Q: What does rev-vdW-DF2 on r2SCAN+rVV10 geometries give for the reaction Si-O + NH3 → Si-NH2 + H-O of one molecule with one Si-O bond in amorphous SiO2 of ordinary density, built by bond switching (at one 1.63 Å bond picked for a low transition state, with the attacked Si bonded to 4 O, and the leaving O to 2 Si at an angle of 133° to the bond) (remark: barely checked against measurements; the glass is a bond-switching model; other bonds change too; probably about 0.2 eV too low, to judge by coupled cluster on molecules; includes the molecule's move from another atom, where it may react more easily)?
A: The ΔE‡ relative to the molecule's lowest minimum beside the bond is 1.16 eV.

Task: estimate the RPBE//r2SCAN+rVV10 result for the reaction SiH2Cl2(g) → SiHCl2* + H* (dissociative adsorption) at two bonded surface atoms (bare Si and bare Si) on H-covered Si(110) surface, apart from the reacting sites (1.25 nm² cell) (remark: r2SCAN+rVV10 missed its lab check on barriers).
Answer: transition-state energy relative to the adsorbed state 0.36 eV, ΔE‡ measured from the infinitely separated reactants 0.60 eV, reverse activation barrier Ea(rev) 2.14 eV and energetic span δE, max(Ej − Ei) with state j after state i 0.60 eV